Simulation summary

Sc2SbS (Pnma) by r²SCAN -> 44 component of the elastic stiffness tensor in Voigt notation 55.4 GPa, 55 component of the elastic stiffness tensor in Voigt notation 73.3 GPa, 66 component of the elastic stiffness tensor in Voigt notation 56.0 GPa
ordered Mg2RhGe0.5Si0.5 (P-6m2) by r²SCAN -> 11 component of the elastic stiffness tensor in Voigt notation 222 GPa, 12 component of the elastic stiffness tensor in Voigt notation 105 GPa, 13 component of the elastic stiffness tensor in Voigt notation 42.8 GPa, 33 component of the elastic stiffness tensor in Voigt notation 124 GPa, 44 component of the elastic stiffness tensor in Voigt notation 64.1 GPa